DFT results

According to ωB97M-V with measured sublimation enthalpies, the reaction MoH2(EtCp)2(g) + 2 NH3(g) → Mo(s) + 6 C2H4(g) + 2 HCN(g) (remark: this method missed its lab check) has a 298 K reaction enthalpy of 5.29 eV. According to LC-ωPBE-D3(BJ)/SMD//B3LYP-D4, Si–O bond cleavage in Si(OSiH₃)₂(OH)-OSiH₃ (a cluster model of SiO₂) by HCl in aqueous solution (with 3 extra waters treated explicitly, 1 mol L⁻¹ preassembled etchant, direct pathway involving no adduct) (remark: this method missed its lab check) has a relative Gibbs energy of the pre-reactive complex (25 °C, separated reactants as zero) of 22.2 kJ mol⁻¹, a ΔG(TS) vs. isolated reactants at 25 °C (Si–Cl formation, Si–O scission, 2 H transfers) of 89.5 kJ mol⁻¹ and a ΔG of the product complex vs. separated reactants (25 °C) of 58.0 kJ mol⁻¹. At the r²SCAN + dilute-defect thermodynamics level, orthorhombic Rh₂Si (Pnma, no. 62) (off-stoichiometric, +0.2 at.% Rh) (remark: this method missed its lab check on diffusion in compounds) shows an effective diffusion activation energy along [100] at 300 °C, Rh vacancy mechanism, sum of formation and migration energies of 3.43 eV, an effective diffusion activation energy along [100] at 300 °C, Si vacancy mechanism, sum of formation and migration energies of 3.11 eV, an effective activation energy for diffusion along a via the Si antisite-vacancy pair at 300 °C (formation + migration) of 7.10 eV, an apparent activation energy of a-axis diffusion by the Rh interstitial mechanism at 300 °C, including defect formation and migration of 4.23 eV and an apparent activation energy of a-axis diffusion by the Si interstitial mechanism at 300 °C, including defect formation and migration of 5.64 eV. At the rev-vdW-DF2 level, the OH adlayer on the Al-terminated Al₃Ta(110) surface (surface cell area 1.4 nm²) (remark: not checked against measurements; the surface itself rearranges; lies above a mixture of thinner and denser layers in rev-vdW-DF2) shows a ΔE_f per adsorbate at 6.5 nm^-2 vs. H₂O(g) and H₂(g), mean of -1.44 eV, a ΔE_f per adsorbate at 8.6 nm^-2 vs. H₂O(g) and H₂(g), mean of -1.42 eV, a ΔE_f per adsorbate at 10.8 nm^-2 vs. H₂O(g) and H₂(g), mean of -1.44 eV and a ΔE_f per adsorbate at 15.1 nm^-2 vs. H₂O(g) and H₂(g), mean of -1.28 eV. According to HISS, interstitial C near the interface of SiO2 on 4H-SiC(11-20) (0.8 Å into the amorphous SiO2 from interface 1, bonded to 1 C + 1 O at charge +2, bonded to 1 C + 1 O + 1 Si at charge 0) (remark: one site in one model; shallow levels aren't counted) has a q(E_F = E_VBM), 4H-SiC of 2 e and a stable defect charge in the n-type limit (E_F = E_CBM) of 4H-SiC of 0.00 e. At the RPBE level, H₂Se on unpassivated, bare Rh(111) (molecularly adsorbed at 1.01 per nm²) (remark: at best metastable, as a reacted form is lower in r2SCAN+rVV10) shows a d_min(Se_ads-Rh_surf) of 2.46 Å. According to DFT (r2SCAN), a free-standing (100) slab, 1.71 nm thick, of cubic PtAl (P2₁3, no. 198) (14 atomic layers thick, both Al/Pt surface layers 0.92 Å above the subsurface Al/Pt layer as cut) (remark: not checked against measurements) has an energy per atom relative to the bulk crystal at 0 K of 0.164 eV atom⁻¹ and an energy relative to bulk, normalised to the nominal surface area (T = 0 K) of 1.54 J/m². According to scalar-relativistic r²SCAN, an isolated neutral B–Ag atom pair (lowest state identified, negative values mean the silver end is negative) has a dipole moment at a separation of 1.5 Å of 0.48 D, a dipole moment at a separation of 1.6 Å of 0.78 D and a dipole moment at a separation of 1.8 Å of 1.19 D. At the r²SCAN+rVV10//rev-vdW-DF2 level, splitting of CHOH* into CH* + OH* on the mixed aluminum/iridium-terminated IrAl(110) surface (remark: the same calculation in rev-vdW-DF2 missed its lab check) shows a transition-state energy relative to the adsorbed reactant of 0.51 eV. According to r²SCAN+rVV10, RuO4 adsorbed on W(110) (clean surface) (1.13 nm² supercell) (remark: a lower, reacted state exists) has a d_min(O_molecule–W_surface) of 1.83 Å, a d_min(Ru_molecule–W_surface) of 2.57 Å, a maximum adsorption-induced Ru–O bond stretching in the molecule of 20 % and a sum of the Bader net atomic charges over the adsorbed molecule of -2.88 e. At the TASK on r²SCAN geometries level, Si₃Ge in the P-4m2 structure with 6.25% substitution of Ge by Te (7.5×10²⁰ cm⁻³) (atomically ordered alloy, neutral dopants on a regular lattice, r2SCAN cell of the dopant-free crystal, SOC off) (remark: not checked against measurements) shows an energy of the lowest split conduction-band-edge level in the doped crystal relative to the undoped edge of -0.389 eV, a spectral weight carried by the lowest level arising from the conduction-band-edge splitting of 82 %, a ΔE_C on doping, 2nd-lowest sublevel of the split edge of 0.286 eV and an unfolding weight of the second CBM sublevel in order of increasing energy of 14 %. According to scalar-relativistic Hartree-Fock, an isolated neutral Al–Zn atom pair (pair energy minus the sum of the isolated-atom energies, lowest state found) (remark: not checked against measurements) has an interatomic potential at 0.2 Å of 7449.6 eV, an interatomic potential at 0.25 Å of 4718.8 eV, an interatomic potential at 0.3 Å of 3083.5 eV, an interatomic potential at 0.35 Å of 2093.4 eV, an interatomic potential at 0.4 Å of 1460.4 eV and an interatomic potential at 0.45 Å of 1046.3 eV. According to optB88-vdW//rev-vdW-DF2, *CH₃I → *CH₃ + *I on CoSi₂(111) (Si-terminated) (remark: not checked against measurements) has a reaction energy with each species adsorbed separately of -1.51 eV. According to PBE0-D3(BJ) on r²SCAN+rVV10 geometries, the reaction P=O + H2O → P(OH)-OH of one molecule with one P=O bond in borophosphosilicate glass (BPSG) with 3 B and 2 P atoms per 14 Si atoms (Si₂₈B₆P₄O₇₅ cell) (one site chosen for a low-lying TS, bond length 1.45 Å, attacked P neighbors: 4 O, double-bond O neighbors: 1 P) (remark: the same calculation in r2SCAN+rVV10 missed its lab check on reaction energies; the glass is a bond-switching model) has an overall reaction energy from the free gas molecule and guest-free glass to the product (negative if downhill) of 0.37 eV. According to LAK on r²SCAN geometries, an O atom (neighbours Ga at 1.81 Å (which has 3 O), Ga at 1.89 Å (4 O), In at 2.36 Å (6 O); 2.26 Å from the defect) at an O vacancy (charge +1; the missing O was bonded to 3 Ga; nearest metals Ga at 1.7 Å, Ga at 1.9 Å, Ga at 2.3 Å, In at 3.5 Å and Ga at 3.7 Å) in amorphous In-Ga-O with In:Ga = 1:5 (remark: not checked against measurements; a learned potential made the glass; this form is never the stable one in HSE06) has an oxygen-17 isotropic hyperfine coupling (HFC) of -38.7 MHz, a ¹⁷O hyperfine principal value (smallest in magnitude) of -22.0 MHz, a principal ¹⁷O hyperfine coupling constant of intermediate magnitude of -22.3 MHz and an oxygen-17 principal hyperfine parameter A of largest magnitude of -71.6 MHz. At the r²SCAN with semicore states level, an In atom (bonded to 6 O at 2.14 to 2.22 Å) in amorphous 5:1:3 indium-gallium-zinc oxide (defect-free, melt-quenched sample 1) (remark: such values missed their lab check, which had only other elements; a learned potential made the glass) shows a ¹¹⁵In NMR quadrupolar coupling parameter C_Q of 116 MHz. At the transition-state theory on optB88-vdW//r²SCAN+rVV10 (no better than guessing on published processes) level, the initial uptake of bis(ethylcyclopentadienyl)ruthenium after the inhibitor trimethylamine (100 Pa; a layer with a one-molecule gap in each cell wherever it stays) on clean Ru(0001) vs. a-Si₃N₄, σ(NH₂) = 4.3 nm⁻², σ(NH) = 4.3 nm⁻² (precursor pressure of 10 Pa) (remark: r2SCAN+rVV10 missed its lab check on sticking probabilities; first steps on ideal surfaces, not a film's selectivity; one patch of a glass that a learned potential made; the slab has a lower form; this approach missed its lab check on selectivity; uptake on Ru(0001) may be too high; uptake on Si3N4 is rough) shows a log10 uptake rate on Ru(0001) minus log10 uptake rate on Si₃N₄ at 150 °C of 20.4, a log10 uptake rate on Ru(0001) minus log10 uptake rate on Si₃N₄ at 250 °C of 17.5 and a log10 uptake rate on Ru(0001) minus log10 uptake rate on Si₃N₄ at 350 °C of 15.3. At the hybrid DFT (HSE06) level, W(Cu) in cubic Cu₂O (Pn-3m, no. 224) shows a nearest-neighbor W-O distance (charge state -1) of 1.73 Å and an off-centre displacement of the W atom at charge -1 of 0.47 Å. According to hybrid DFT (HSE06), tetragonal ZrO₂ in P42/nmc with Gd at 12.5% and Ge at 6.25% of the cation sites and O vacancies at 3.12% of the O sites for charge neutrality (σ = 0, single SQS configuration, Zr₂₆Gd₄Ge₂O₆₂) (remark: the same calculation in r2SCAN+rVV10 missed its lab check; the tetragonal cell is distorted, and is tetragonal only on average) has a mean static dielectric constant at fixed strain of 32.2, a smallest eigenvalue of the static ε_r tensor at zero strain change of 27.4, an intermediate principal clamped static permittivity ε^S of 30.1 and a highest principal component of the static clamped-strain permittivity of 39.0. According to transition-state theory on r²SCAN+rVV10, the etch step (*O)3SiF + HF(g) → (*O)2SiF2 + *OH (HF breaking the Si-O back bond) on amorphous SiO2 with 1.4 free OH per nm² (at the Si that starts bonded to F at 1.58, O at 1.62, O at 1.64 and O at 1.66 Å, whose 1.66 Å bond breaks, 1.45 nm² cell) (remark: this method missed its lab check on barriers; one patch of a glass that a learned potential made; one site of one small amorphous model; the surface is metastable, as it has a lower form) has a log10 of the reaction rate per free site in s⁻¹ from the gas phase at 1 Torr and 25 °C of -2.0, a log10 of the reaction rate per free site in s⁻¹ from the gas phase at 1 Torr and 250 °C of -0.1, a log10 of the reaction rate per free site in s⁻¹ from the gas phase at 1 Torr and 600 °C of 0.9, a log10 of the forward rate constant (s⁻¹) at 25 °C, starting from the adsorbed reactant of 0.4, a log10 of the forward rate constant (s⁻¹) at 250 °C, starting from the adsorbed reactant of 5.4 and a log10 of the forward rate constant (s⁻¹) at 600 °C, starting from the adsorbed reactant of 8.0. According to ωB97M-V//ωB97X-D3(BJ), gaseous MgI(NH2) (name: amidoiodomagnesium) has a N 2p character of the vertically ionized orbital of 96 % and a root-mean-square (RMS) radius of the orbital from which the electron is removed in vertical ionization of 1.3 Å. At the DFT-PBEsol level, a rutile TiO₂ supercell (8 formula units) containing 1 oxygen vacancy and 1 Mg substituting for Ti (lowest-energy config. found, (110) film strained to match SnO₂, s.g. P1, ideal rutile axes a ≤ b) (remark: the same calculation in r2SCAN+rVV10 missed its lab check; for one orientation of the dopants; the cell is polar, so this may be a frozen ferroelectric's response; r2SCAN+rVV10 missed a lab check of how strain shifts anatase's soft mode; undoped rutile TiO2 comes out much too soft) shows a soft-mode frequency (E ∥ a) of 54 cm^-1, a soft-mode frequency along the b axis of 54 cm^-1, a frequency of the soft mode polarized along c of 284 cm^-1, a fractional soft-mode contribution to ε_ion along a of 0.14, a fraction of the b-axis ionic permittivity due to the soft mode of 0.16 and a soft-mode fraction of the ionic dielectric constant along c of 0.12. According to DFT (LDA), polar orthorhombic (Pca21) HfO2 with Ti on 6.25% of the cation sites ((001) film at -1% biaxial strain, one quasi-random Hf30Ti2O64 cell) (remark: not checked against measurements) has a mean static dielectric constant at fixed strain of 21.9, a static dielectric constant perpendicular to the film plane at constant strain of 21.7, an orientationally averaged ε_∞ of 5.32, an ε_11^S (static, a = long axis) of 19.7, a static dielectric constant along b at fixed strain of 24.2 and a static relative permittivity ε_r along the polar c-axis at constant strain of 21.7. At the ωB97M-V//ωB97X-D3(BJ) level, the gas-phase dissociation SiMe3(dmae)⁺ → SiMe2(dmae) + CH3⁺ (dmae: 2-dimethylaminoethoxo) (remark: not checked against measurements) shows a dissociation energy at 0 K of 6.40 eV.